Mn3C2 (R-3c), (11-23) surface | r2SCAN meta-GGA | E_surf 1.88 J/m2
C15b Laves phase CaMgNi4, (110) surface plane | r2SCAN meta-GGA | E_surf 1.52 J/m2
MnVOF5·4H2O (P21), (010) surface | r2SCAN+U+rVV10 (remark: perhaps lowered by a distortion) | E_surf 0.23 J/m2
monoclinic Ni5O4(AsO4)2 (No. 12), (010) surface plane | r2SCAN meta-GGA | E_surf 1.39 J/m2
orthorhombic Tl4SeI2 (No. 55), (010) surface plane | r2SCAN+rVV10 | E_surf 0.24 J/m2
LiSrSb (Pnma), (210) surface | r2SCAN meta-GGA | E_surf 0.63 J/m2
tetragonal Fe4Pt (No. 87), (100) surface plane | r2SCAN meta-GGA | E_surf 2.23 J/m2
hexagonal Sr3CrN3 (No. 176), (10-12) surface plane, spin-restricted | r2SCAN meta-GGA | E_surf 0.80 J/m2